monoclinic HfO2 [P21/c], Sc on Hf's site next to interstitial Cu, charge +1, spin 1/2, about C1 symmetry, nucleus: Cu with 4 O at 1.90 to 1.93 Å, 1 Sc at 2.51 Å and 1 Hf at 2.59 Å, part of the defect and with the most spin / HSE06 (remark: transition-metal guests' couplings missed their lab check; the orbital term is left out, and may be large) / dipolar ⁶³Cu hyperfine coupling A_dip (A∥ = A_iso + 2A_dip) -261 MHz